DFT results

Within r2SCAN+rVV10, (diisopropylamino)silane adsorbed on non-crystalline Si₃N₄ with 4.3 surface NH₂ and 4.3 surface NH per square nanometer (A = 1.16 nm² per cell) (remark: not checked against measurements; one patch of a glass that a learned potential made; the slab has a lower form) is found to have a molecular adsorption energy (negative if bound) of -0.68 eV.

Ethanethiol adsorbed on bare ruthenium(0001) (A = 1.01 nm² per cell) was studied in r2SCAN+rVV10, where its molecular adsorption energy (negative if bound) equals -1.94 eV.